Simulation summary

r2SCAN predicts that Sc$_{6}$Te$_{2}$Se (space group C2/m) has a net magnetization of 0.00 μ_B/atom.
r2SCAN predicts that Mn3Co4Al (space group I4/mmm) has a net magnetization of 1.50 μ_B/atom.
r2SCAN predicts that L12 Pt$_{3}$Ni (space group Pm$\bar{3}$m) has a cell volume per atom of 14.3 A^3/atom.
r2SCAN+rVV10 predicts that the (110) face of AlCuTeSe (space group I2$_{1}$2$_{1}$2$_{1}$) has a specific surface energy of 0.53 J/m^2.
r2SCAN predicts that Ti$_{5}$HfC$_{5}$ (space group C2/m) has a cell volume per atom of 11.6 A^3/atom.
r2SCAN gives the (001) surface of LaPdAl3 (space group I4mm) a specific surface energy of 1.38 J/m^2.
r2SCAN predicts that Ti$_{3}$SiC (space group Cmcm) has an E$_{f}$ of -0.87 eV per atom.
r2SCAN predicts that Sn$_{4}$Al$_{2}$Fe$_{3}$ (space group Cmcm) has a bulk modulus B$_{0}$ of 82 GPa.